Formula & Space group & Functional & Result \\
\hline
MnGe$_4$ & Im$\bar{3}$m, no. 229 & r²SCAN & density 6.125 g/cm³; mean distance to the nearest neighbour 2.478 Å; lattice constant a 5.722 Å; mean distance from the Ge site to its 2 nearest neighbours 2.478 Å \\
Al$_4$Au$_5$Hf & P4/mmm, no. 123 & r²SCAN & density 12.64 g/cm³; mean distance to the nearest neighbour 2.756 Å; lattice constant a 3.258 Å; lattice constant c 15.73 Å; mean distance from the Au site to its first shell of neighbours 2.933 Å \\